one N atom replacing one O atom in a-InGaZnO4 at a reduced density of 4.75 g/cm³, where the removed O had bonds to Ga (1.88 Å), Zn (2.01 Å) and In (2.26 and 2.45 Å) by HSE06 (remark: a learned potential made the glass; not checked against measurements, and a related check on crystals missed; the RPA puts such levels lower in energy; one site in one model) -> (+1/-1) charge transition level below the CBM 0.78 eV